{"formula": "CoSi2", "sg": "Fm-3m", "case": "randomly placed Cu atoms on Co sites, 2.9 per 100 lattice sites, or 9% of the Co sites", "xc": "DFT (PBEsol)", "theoretical density [g/cm3]": 5.08, "ΔV/V_0 vs. the defect-free crystal with equal site count (uncertainty ≥ 0.5 percentage points) [%]": 0.6}